monoclinic MgCd4ZnSeS5 in Pm; DFT (LDA); avg. distance from Se to its 4 NNs 2.505 Å; avg. distance from S to its 4 NNs 2.467 Å
orthorhombic ordered Cd0.5Zn0.5Se0.75S0.25 in Fmm2; DFT-PBEsol; avg. distance from Se to its 4 NNs 2.538 Å
monoclinic CsHSeO4 (cesium hydroselenate) in P2_1/c; DFT-PBEsol; avg. distance from Se to its 4 NNs 1.675 Å
monoclinic Cd2Zn4S3Se3 in Cm; DFT-r2SCAN; avg. distance from Se to its 4 NNs 2.520 Å
MgCd4HgSe6 in Cm; DFT-r2SCAN; avg. distance from Se to its 4 NNs 2.649 Å
CdHg3SeSTe2 in Cm; DFT-PBE; avg. distance from Se to its 4 NNs 2.737 Å; avg. distance from S to its 4 NNs 2.645 Å
monoclinic ordered CdSe0.1S0.1Te0.8 in Cm; DFT-PBE; avg. distance from Se to its 4 NNs 2.763 Å; avg. distance from S to its 4 NNs 2.669 Å
monoclinic ordered AgAlSe0.5S1.5 in C2; DFT-PBEsol; avg. distance from Se to its 4 NNs 2.508 Å; avg. distance from S to its 4 NNs 2.389 Å